Computed values

Task: estimate the r2SCAN-D4//ωB97X-D3(BJ) result for dissociative ionization of gaseous (CF3)2CHOH to CF3CHOH⁺ + CF3 + 2e⁻ by electron impact (parent molecule: hexafluoroisopropanol).
Answer: thermodynamic threshold energy at 0 K 11.79 eV

Q: What does CCSD(T)//ωB97X-D3(BJ) give for the gas-phase ion-pair formation e⁻ + GaH2Me → GaH2⁺ + CH3⁻ + e⁻ (remark: not checked against measurements)?
A: The thermodynamic threshold energy at 0 K is 10.18 eV.

Task: estimate the PBE0-D3(BJ)//ωB97X-D3(BJ) result for the gas-phase dissociative electron attachment e⁻ + SiEtCl2 → SiEtCl⁻ + Cl (remark: not checked against measurements).
Answer: thermodynamic threshold energy at 0 K 2.56 eV

Task: estimate the ωB97M-V//ωB97X-D3(BJ) result for the dissociative attachment of a free electron to C2H6 (gas phase, products C2H5⁻ and H) (parent molecule: ethane) (remark: not checked against measurements).
Answer: thermodynamic threshold energy at 0 K 4.51 eV

Q: What does B2GP-PLYP-D3(BJ)//ωB97X-D3(BJ) give for the gas-phase dissociative electron attachment e⁻ + MoO2Cl2(NHMe2) → MoO2Cl(NHMe2)⁻ + Cl (remark: not checked against measurements)?
A: The thermodynamic threshold energy at 0 K is 2.52 eV.

Task: estimate the r2SCAN-D4//ωB97X-D3(BJ) result for the gas-phase dissociative ionization e⁻ + HfBr(NMe2)3 → HfBr(NMe2)2⁺ + NMe2 + 2 e⁻ (remark: not checked against measurements).
Answer: thermodynamic threshold energy at 0 K 9.96 eV

Q: What does PBE0-D3(BJ)//ωB97X-D3(BJ) give for the gas-phase dissociative ionization e⁻ + tBuCl → CH3CClCH3 + CH3⁺ + 2 e⁻ (parent molecule: tert-butyl chloride)?
A: The thermodynamic threshold energy at 0 K is 13.48 eV.

Task: estimate the B2GP-PLYP-D3(BJ)//ωB97X-D3(BJ) result for the gas-phase dissociative electron attachment e⁻ + TaMeCl → TaMe⁻ + Cl (remark: not checked against measurements; a ground state's spin is unsure).
Answer: thermodynamic threshold energy at 0 K 4.35 eV

Task: estimate the PBE0-D3(BJ)//ωB97X-D3(BJ) result for dissociative electron capture by gaseous GaF2I to give GaFI + F⁻ (remark: not checked against measurements).
Answer: thermodynamic threshold energy at 0 K 1.68 eV

Q: What does B2GP-PLYP-D3(BJ)//ωB97X-D3(BJ) give for dissociative ionization of gas-phase SeHCl by electron impact to give SeCl⁺ + H + 2e⁻ (remark: not checked against measurements)?
A: The thermodynamic threshold energy at 0 K is 12.18 eV.

Q: What does r2SCAN-D4//ωB97X-D3(BJ) give for dissociative electron capture by gaseous SbCl2Br to give SbCl2 + Br⁻ (remark: not checked against measurements)?
A: The thermodynamic threshold energy at 0 K is -0.47 eV.

Task: estimate the ωB97M-V//ωB97X-D3(BJ) result for dissociative electron capture by gaseous CoH(CO)4 to give Co(CO)4 + H⁻ (remark: not checked against measurements; the double hybrid and the other functionals disagree).
Answer: thermodynamic threshold energy at 0 K 1.74 eV

Q: What does ωB97M-V//ωB97X-D3(BJ) give for the gas-phase dissociative ionization e⁻ + SbHBr → SbBr + H⁺ + 2 e⁻ (remark: not checked against measurements)?
A: The thermodynamic threshold energy at 0 K is 15.96 eV.

Q: What does r2SCAN-D4//ωB97X-D3(BJ) give for the gas-phase dissociative electron attachment e⁻ + Si(OH)3(OMe) → Si(OH)2(OMe)⁻ + OH (remark: not checked against measurements)?
A: The thermodynamic threshold energy at 0 K is 4.45 eV.

Task: estimate the ωB97M-V//ωB97X-D3(BJ) result for the gas-phase dissociative ionization e⁻ + FeCp(CO) → Fe(CO)⁺ + Cp + 2 e⁻ (remark: not checked against measurements).
Answer: thermodynamic threshold energy at 0 K 10.42 eV

Q: What does r2SCAN-D4//ωB97X-D3(BJ) give for the gas-phase dissociative ionization e⁻ + SiMe2(OH) → SiMe2⁺ + OH + 2 e⁻ (remark: not checked against measurements)?
A: The thermodynamic threshold energy at 0 K is 11.99 eV.

Task: estimate the CCSD(T)//ωB97X-D3(BJ) result for the appearance of O⁺ from gaseous SOBr under electron impact (co-products: SBr + 2 e⁻) (remark: not checked against measurements).
Answer: thermodynamic threshold energy at 0 K 18.07 eV

Task: estimate the B2GP-PLYP-D3(BJ)//ωB97X-D3(BJ) result for dissociative electron capture by gaseous C2H3Cl to give CH2CCl + H⁻ (parent molecule: chloroethylene) (remark: not checked against measurements).
Answer: thermodynamic threshold energy at 0 K 4.05 eV

Task: estimate the r2SCAN-D4//ωB97X-D3(BJ) result for the gas-phase dissociative ionization e⁻ + WCp(CO)(NO) → WCp(CO)⁺ + NO + 2 e⁻ (remark: not checked against measurements; a ground state's spin is unsure).
Answer: thermodynamic threshold energy at 0 K 10.87 eV

Task: estimate the PBE0-D3(BJ)//ωB97X-D3(BJ) result for the gas-phase ion-pair formation e⁻ + SnH3(NiPr2) → SnH3⁻ + NiPr2⁺ (rearranged) + e⁻ (remark: not checked against measurements).
Answer: thermodynamic threshold energy at 0 K 5.69 eV

Q: What does r2SCAN-D4//ωB97X-D3(BJ) give for the gas-phase dissociative electron attachment e⁻ + CH2=C=O → CHCO + H⁻ (parent molecule: ketene) (remark: not checked against measurements)?
A: The thermodynamic threshold energy at 0 K is 3.62 eV.

Q: What does r2SCAN-D4//ωB97X-D3(BJ) give for the gas-phase dissociative ionization e⁻ + MoCpH2 → MoH2 + Cp⁺ + 2 e⁻ (remark: not checked against measurements)?
A: The thermodynamic threshold energy at 0 K is 11.42 eV.

Task: estimate the B2GP-PLYP-D3(BJ)//ωB97X-D3(BJ) result for the gas-phase dissociative electron attachment e⁻ + YH(OEt)2 → Y(OEt)2 + H⁻ (remark: not checked against measurements).
Answer: thermodynamic threshold energy at 0 K 2.28 eV

Task: estimate the ωB97M-V//ωB97X-D3(BJ) result for the gas-phase dissociative ionization e⁻ + BMe2(OH) → BMe(OH) + CH3⁺ + 2 e⁻ (remark: not checked against measurements).
Answer: thermodynamic threshold energy at 0 K 14.21 eV